Compound, Space group, Case, Theory, Remark, Result
product adduct in the gas-phase ligand-exchange reaction of WOF4 with AlH3 to give WH(O)F3 and AlH2F, -, calculated as a singlet, ωB97X-V, -, separation of the aluminum and fluorine atoms between which the reaction forms a bond 1.78 angstrom; Al-F Mayer bond order (bond formed by the reaction) 0.68
Ge on In's site with added H near the interface of amorphous HfO2 on amorphous In3GaZn2O8, -, 3.3 Å into the amorphous In3GaZn2O8 from interface 1, r2SCAN meta-GGA, one site in one model; shallow levels aren't counted; its depth differs with its charge, stable charge state q for any EF in the a-In3GaZn2O8 gap 2 e
otherwise H-covered Si(110), -, "reaction GeH4(g) → GeH3* + H* (dissociative adsorption) at two bonded surface atoms (bare Si and bare Si), 1.25 nm² cell", transition-state theory on HSE06-D3(BJ)//r2SCAN+rVV10, r2SCAN+rVV10 missed its lab check on barriers, "log10 r (r in s⁻¹ per free site), from the gas phase at 1 Torr and 400 °C 2.6; log10 r (r in s⁻¹ per free site), from the gas phase at 1 Torr and 600 °C 2.7; log10 r (r in s⁻¹ per free site), from the gas phase at 1 Torr and 800 °C 2.8; log10 r (r in s⁻¹ per free site), from the gas phase at 1 Torr and 1000 °C 2.9; log10 of the rate coefficient in s⁻¹ for crossing the barrier out of the adsorbed state at 400 °C 9.0; log10 of the rate coefficient in s⁻¹ for crossing the barrier out of the adsorbed state at 600 °C 9.7"
RuAl (ruthenium aluminide), "Pm-3m, cubic", "free-standing (111) nanofilm (thickness 0.78 nm), 9-layer slab, Al-terminated on both sides", PBEsol + non-self-consistent spin-orbit coupling on rescaled r2SCAN geometries, -, "electronic density of states at the Fermi energy, N(EF) 0.554 states/(eV atom)"